Computed values

At the DFT-LDA level, antipolar Pbca-Hf0.5Zr0.5O2 with 9.38% of the host cations replaced by gallium and 9.38% by phosphorus (cell and ions relaxed to zero stress, single Hf13Zr13Ga3P3O64 SQS cell) (remark: not checked against measurements) shows an energy relative to the monoclinic phase of 145.8 meV per formula unit. According to DFT-LDA, tetragonal (P42/nmc) ZrO2 with Al on 12.5% of the cation sites and W on 6.25% of the cation sites (stress-free, one quasi-random Zr26Al4W2O64 cell) (remark: the same calculation in r2SCAN+rVV10 missed its lab check; the tetragonal cell is distorted, and is tetragonal only on average) has an energy relative to the monoclinic phase of -7.8 meV per formula unit.